First-principles data

r2SCAN+rVV10 predicts that orthorhombic CoNi3O4 (Cmmm) has a net magnetization of 1.12 μB per atom.